Calculated properties

CsRb₂Ag₃As₂ in R3̄m, #166 / DFT-LDA / formation enthalpy -0.36 eV per atom
WMo2Ge4Si2 in Fmm2 / MACE-MPA-0 (machine-learned potential) / lowest optical-branch frequency at the BZ center (negative for an imaginary mode) 98.90 cm^-1
(1 1 0) InAl₂As₃ surface in Cmc2₁, #36, 12.3 Å thick / r2SCAN meta-GGA / E_vac − E_CBM 3.71 eV
(0 0 1) ScNbGe surface in I4/mmm, #139, 22.2 Å thick / HSE12 (remark: doubtful: it includes the strain energy of another functional's geometry) / specific surface energy 1.01 J/m^2
Hf₂RuRh in Fm3̄m, #225, Pd substituting for Rh, 1/8 substitution / MS-PBEl / DOS within ~0.4 eV of EF 0.711 states/eV per atom
Ni₆Au₂Sn₄BiSb in P1, #1 / PET-OMat-S (machine-learned potential) / G_VRH 36.45 GPa / Young's modulus (Voigt–Reuss–Hill average) 97.68 GPa / Γ-point frequency of the computational cell's topmost phonon branch 237.0 cm^-1 / mixing energy relative to Ni₃AuSn₂Sb and Ni₃AuSn₂Bi in the Cm structure 0.648 meV/atom / Voigt-Reuss-Hill Poisson ratio ν_VRH 0.340 / polycrystalline P-wave velocity 3.835 km/s
(0 1 0) PbCuF₄ surface in C2/m, #12, 5.7 Å thick / DFT (PBEsol) / mean NN distance 1.973 Å / vertical distance between the film's topmost and bottommost nuclei 4.729 Å / min. internuclear distance 1.860 Å
HgSnBi₂ in Fm3̄m, #225 / DFT (PBEsol) (remark: doubtful) / DOS within ~0.2 eV of EF 0.644 states/eV per atom / Fermi velocity averaged over the Fermi surface 8.360 10⁵ m/s
Ba₄SrAu₅ in P4/mmm, #123 / HSE06 hybrid DFT / DOS within ~0.2 eV of EF 0.659 states/eV per atom
Rb₄Au₂O in C2/m, #12 / DFT (PBEsol) (remark: doubtful: it relaxed to a cell whose proportions differ from the given one's by over 8%) / calculated largest Eg near the Fermi energy 0.582 eV / calculated E_LUMO − E_HOMO 0.582 eV
(112̄0) SrPdF₆ surface in R3̄m, #166, 14.5 Å thick / TASK / calculated direct band gap 2.322 eV
(0001) Pd₃Cu surface in P6₃/mmc, #194, 4.4 Å thick / DFT (PBEsol) / specific surface energy 1.61 J/m^2
(1 0 0) HgC₄N₂H₄Br₂ surface in C2/m, #12, 11.9 Å thick / HSE12s / E_vac − E_CBM 3.41 eV
WMo₂STe₃Se₂ in Cm, #8 / HSE06 hybrid DFT / calculated Eg 1.39 eV
NaBa₄Ta₃O₁₂ in Im3̄m, #229 / MACE-MPA-0 (machine-learned potential) / cell volume per atom 14.7 Å3/atom
Cd8S3Se5 in P3m1, As substituting for Se (site 2 of 5), 1 in 15 / r²SCAN+rVV10 (remark: doubtful: the moment doesn't fit the electron count, so bands are partly filled on this k-mesh) / total spin moment ms of the cell 0.556 Bohr magnetons / maximum atom-resolved spin moment 0.180 Bohr magnetons
WTi₃C₄ in I4/mmm, #139, vanadium substituting for W, 1/4 substitution / HSE06 hybrid DFT / DOS within ~0.4 eV of EF 0.244 states/eV per atom
(0001) MgPt₃Ga₃ surface in R3̄, #148, 11.5 Å thick / r2SCAN meta-GGA / specific surface energy 1.10 J/m^2
HfRuFeGa in F4̄3m, #216 / HSE06 hybrid DFT / magnetization M 0.24 μB per atom
MnNiCu₂ in I4̄m2, #119 / r²SCAN+rVV10 (remark: doubtful: it includes the strain energy of another functional's geometry) / formation enthalpy -0.10 eV per atom
AlB2-type tantalum diboride, Nb substituting for Ta, 1/8 substitution / optB86b-vdW / substitution energy E_sub -0.33 eV
Ga3AlN2P2 in Amm2, B substituting for Al, 1 in 4 / HSE06 hybrid DFT / calculated largest Eg near the Fermi energy 0.239 eV / calculated E_LUMO − E_HOMO 0.239 eV
Cu₃AgGe₂S₆ in P1, #1 / BEEF-vdW (remark: doubtful: it includes the strain energy of another functional's geometry) / formation enthalpy -0.32 eV per atom
Zn4As7P in P1 / B1WC (remark: doubtful: it includes the strain energy of another functional's geometry) / mixing energy relative to ZnP₂ and ZnAs₂ in the Pna21 structure 7.888 meV/atom
La5PtZn4 in P4/mmm, (110) surface, 7.8 Å film / DFT (PBEsol) / work function Φ 3.10 eV
(0 1 0) Ag₃SiTe₄ surface in Pmn2₁, #31, 7.6 Å thick / DFT (PBEsol) / work function Φ 5.15 eV
(112̄0) GdAl₂Si₂ surface in P3̄m1, #164, 8.3 Å thick / r2SCAN meta-GGA / magnetization M 1.56 μB per atom
YScInAl in F4̄3m, #216, neutral vacant Y site, 32-site supercell, all Δμ = 0 relative to the elemental phases / HSE06 hybrid DFT (remark: doubtful: it includes the strain energy of another functional's geometry) / formation energy E_f 0.88 eV
Nb2Co3Ag in Ama2, (010) surface, 8.3 Å film / r2SCAN meta-GGA / DOS within ~0.2 eV of EF 1.105 states/eV per atom
Sr3Ta4O12 in Im-3, neutral B interstitial, 38-atom cell / DFT (PBEsol) / DOS within ~0.4 eV of EF 0.151 states/eV per atom
V₄W₅ in I4/mmm, #139 / DFT-LDA (remark: doubtful: it includes the strain energy of another functional's geometry) / formation enthalpy -0.07 eV per atom
IrRh in Pmmn, #59, neutral vacant Ir site, 32-atom cell, Ir-rich growth conditions / r2SCAN meta-GGA / formation energy E_f 1.90 eV